DFT results

We ran PET-MAD, harmonic, on a structure that the potential relaxed and DFT didn't on Br6PoRu (space group P-31c, no. 163) and found that its lowest Γ-point optical phonon frequency from a machine-learned potential (negative if imaginary) is 14 cm-1, its highest zone-centre mode wavenumber from an ML force field neglecting LO/TO splitting is 208 cm-1, its lowest phonon frequency at cell-doubling wavevectors from a machine-learning potential (negative if imaginary) is 10 cm-1, its most negative phonon frequency (MLIP, 0 if no imaginary modes) is 0 cm-1, its MLIP maximum phonon frequency is 212 cm-1 and its ⟨ωph⟩ (ML potential) is 112 cm-1. When SmAgUO5 (space group P21/c) is calculated with PET-OMat, harmonic, on a structure that the potential relaxed and DFT didn't, the lowest Γ-point optical phonon frequency from a machine-learned potential (negative if imaginary) is 16 cm-1, the highest zone-centre mode wavenumber from an ML force field neglecting LO/TO splitting is 752 cm-1, the lowest phonon frequency at cell-doubling wavevectors from a machine-learning potential (negative if imaginary) is 14 cm-1, the most negative phonon frequency (MLIP, 0 if no imaginary modes) is 0 cm-1, the MLIP maximum phonon frequency is 760 cm-1 and the ⟨ωph⟩ (ML potential) is 272 cm-1. When GeScV2 (space group Cmcm, no. 63) is calculated with PET-OMat, harmonic, on a structure that the potential relaxed and DFT didn't, the lowest Γ-point optical phonon frequency from a machine-learned potential (negative if imaginary) is 28 cm-1, the highest zone-centre mode wavenumber from an ML force field neglecting LO/TO splitting is 299 cm-1, the lowest phonon frequency at cell-doubling wavevectors from a machine-learning potential (negative if imaginary) is 11 cm-1, the most negative phonon frequency (MLIP, 0 if no imaginary modes) is 0 cm-1, the MLIP maximum phonon frequency is 299 cm-1 and the ⟨ωph⟩ (ML potential) is 193 cm-1. We ran PET-OMat, harmonic, on a structure that the potential relaxed and DFT didn't on AuFeS4Sr2 (space group Pmc21, no. 26) and found that its lowest Γ-point optical phonon frequency from a machine-learned potential (negative if imaginary) is 22 cm-1, its highest zone-centre mode wavenumber from an ML force field neglecting LO/TO splitting is 381 cm-1, its lowest phonon frequency at cell-doubling wavevectors from a machine-learning potential (negative if imaginary) is 10 cm-1, its most negative phonon frequency (MLIP, 0 if no imaginary modes) is 0 cm-1, its MLIP maximum phonon frequency is 381 cm-1 and its ⟨ωph⟩ (ML potential) is 156 cm-1. When Ba2N5PW (space group Pnma, no. 62) is calculated with PET-MAD, harmonic, on a structure that the potential relaxed and DFT didn't, the lowest Γ-point optical phonon frequency from a machine-learned potential (negative if imaginary) is 48 cm-1, the highest zone-centre mode wavenumber from an ML force field neglecting LO/TO splitting is 1101 cm-1, the lowest phonon frequency at cell-doubling wavevectors from a machine-learning potential (negative if imaginary) is 33 cm-1, the most negative phonon frequency (MLIP, 0 if no imaginary modes) is 0 cm-1, the MLIP maximum phonon frequency is 1101 cm-1 and the ⟨ωph⟩ (ML potential) is 392 cm-1. We ran a learned potential, harmonic, on a structure that the potential relaxed and DFT didn't on CaSc2O4 (space group Pnma) and found that its lowest Γ-point optical phonon frequency from a machine-learned potential (negative if imaginary) is 110 cm-1, its highest zone-centre mode wavenumber from an ML force field neglecting LO/TO splitting is 711 cm-1, its lowest phonon frequency at cell-doubling wavevectors from a machine-learning potential (negative if imaginary) is 68 cm-1, its most negative phonon frequency (MLIP, 0 if no imaginary modes) is 0 cm-1, its MLIP maximum phonon frequency is 773 cm-1 and its ⟨ωph⟩ (ML potential) is 362 cm-1. We ran PET-MAD, harmonic, on a structure that the potential relaxed and DFT didn't on Ti2Si5 (space group Pmmn) and found that its lowest Γ-point optical phonon frequency from a machine-learned potential (negative if imaginary) is 39 cm-1, its highest zone-centre mode wavenumber from an ML force field neglecting LO/TO splitting is 455 cm-1, its lowest phonon frequency at cell-doubling wavevectors from a machine-learning potential (negative if imaginary) is -15 cm-1, its most negative phonon frequency (MLIP, 0 if no imaginary modes) is -15 cm-1 and its MLIP maximum phonon frequency is 460 cm-1. When La3NiO4 (space group P-3m1, no. 164) is calculated with PET-OMat, harmonic, on a structure that the potential relaxed and DFT didn't, the lowest Γ-point optical phonon frequency from a machine-learned potential (negative if imaginary) is 10 cm-1, the highest zone-centre mode wavenumber from an ML force field neglecting LO/TO splitting is 536 cm-1, the lowest phonon frequency at cell-doubling wavevectors from a machine-learning potential (negative if imaginary) is 5 cm-1 and the MLIP maximum phonon frequency is 536 cm-1. We ran PET-OMat, harmonic, on a structure that the potential relaxed and DFT didn't on AuGaTi2 (space group Cmcm, no. 63) and found that its lowest Γ-point optical phonon frequency from a machine-learned potential (negative if imaginary) is 52 cm-1, its highest zone-centre mode wavenumber from an ML force field neglecting LO/TO splitting is 258 cm-1, its lowest phonon frequency at cell-doubling wavevectors from a machine-learning potential (negative if imaginary) is 47 cm-1, its most negative phonon frequency (MLIP, 0 if no imaginary modes) is 0 cm-1, its MLIP maximum phonon frequency is 258 cm-1 and its ⟨ωph⟩ (ML potential) is 153 cm-1. We ran PET-MAD, harmonic, on a structure that the potential relaxed and DFT didn't on GaSi3 (space group P-3, no. 147) and found that its lowest Γ-point optical phonon frequency from a machine-learned potential (negative if imaginary) is 21 cm-1, its highest zone-centre mode wavenumber from an ML force field neglecting LO/TO splitting is 516 cm-1, its lowest phonon frequency at cell-doubling wavevectors from a machine-learning potential (negative if imaginary) is 12 cm-1, its most negative phonon frequency (MLIP, 0 if no imaginary modes) is 0 cm-1, its MLIP maximum phonon frequency is 516 cm-1 and its ⟨ωph⟩ (ML potential) is 280 cm-1. When Mg5Se3 (space group P4/nmm) is calculated with PET-MAD, harmonic, on a structure that the potential relaxed and DFT didn't, the lowest Γ-point optical phonon frequency from a machine-learned potential (negative if imaginary) is 9 cm-1, the highest zone-centre mode wavenumber from an ML force field neglecting LO/TO splitting is 282 cm-1, the lowest phonon frequency at cell-doubling wavevectors from a machine-learning potential (negative if imaginary) is -69 cm-1, the most negative phonon frequency (MLIP, 0 if no imaginary modes) is -69 cm-1 and the MLIP maximum phonon frequency is 342 cm-1. We ran PET-MAD, harmonic, on a structure that the potential relaxed and DFT didn't on As5Mo3 (space group C2/m, no. 12) and found that its lowest Γ-point optical phonon frequency from a machine-learned potential (negative if imaginary) is 70 cm-1, its highest zone-centre mode wavenumber from an ML force field neglecting LO/TO splitting is 284 cm-1, its lowest phonon frequency at cell-doubling wavevectors from a machine-learning potential (negative if imaginary) is 41 cm-1, its most negative phonon frequency (MLIP, 0 if no imaginary modes) is 0 cm-1, its MLIP maximum phonon frequency is 285 cm-1 and its ⟨ωph⟩ (ML potential) is 181 cm-1. When Cu4IrO4 (space group Immm) is calculated with PET-OMat, harmonic, on a structure that the potential relaxed and DFT didn't, the lowest Γ-point optical phonon frequency from a machine-learned potential (negative if imaginary) is 99 cm-1, the highest zone-centre mode wavenumber from an ML force field neglecting LO/TO splitting is 663 cm-1, the lowest phonon frequency at cell-doubling wavevectors from a machine-learning potential (negative if imaginary) is 24 cm-1, the most negative phonon frequency (MLIP, 0 if no imaginary modes) is 0 cm-1, the MLIP maximum phonon frequency is 665 cm-1 and the ⟨ωph⟩ (ML potential) is 309 cm-1. We ran a learned potential, harmonic, on a structure that the potential relaxed and DFT didn't on Cd3Pr2Sb4 (space group Pc, no. 7) and found that its lowest Γ-point optical phonon frequency from a machine-learned potential (negative if imaginary) is 15 cm-1, its highest zone-centre mode wavenumber from an ML force field neglecting LO/TO splitting is 199 cm-1, its lowest phonon frequency at cell-doubling wavevectors from a machine-learning potential (negative if imaginary) is 15 cm-1, its most negative phonon frequency (MLIP, 0 if no imaginary modes) is 0 cm-1, its MLIP maximum phonon frequency is 207 cm-1 and its ⟨ωph⟩ (ML potential) is 105 cm-1. When Hf2O6Sn (space group P21/c, no. 14) is calculated with PET-MAD, harmonic, on a structure that the potential relaxed and DFT didn't, the lowest Γ-point optical phonon frequency from a machine-learned potential (negative if imaginary) is 31 cm-1, the highest zone-centre mode wavenumber from an ML force field neglecting LO/TO splitting is 786 cm-1, the lowest phonon frequency at cell-doubling wavevectors from a machine-learning potential (negative if imaginary) is 15 cm-1, the most negative phonon frequency (MLIP, 0 if no imaginary modes) is 0 cm-1, the MLIP maximum phonon frequency is 790 cm-1 and the ⟨ωph⟩ (ML potential) is 371 cm-1. When In2O5Sn (space group P-1, no. 2) is calculated with PET-MAD, harmonic, on a structure that the potential relaxed and DFT didn't, the lowest Γ-point optical phonon frequency from a machine-learned potential (negative if imaginary) is 71 cm-1, the highest zone-centre mode wavenumber from an ML force field neglecting LO/TO splitting is 801 cm-1, the lowest phonon frequency at cell-doubling wavevectors from a machine-learning potential (negative if imaginary) is 52 cm-1, the most negative phonon frequency (MLIP, 0 if no imaginary modes) is 0 cm-1, the MLIP maximum phonon frequency is 807 cm-1 and the ⟨ωph⟩ (ML potential) is 341 cm-1.